DFT results

| Formula | Space group | Theory | Volume [Å³/atom] |
|---|---|---|---|
| Hf1 N5 Zr5 | #12 | r2SCAN | 13.1 |
| Ge1 Ni1 Sr2 | #160 | r²SCAN+rVV10 | 31.1 |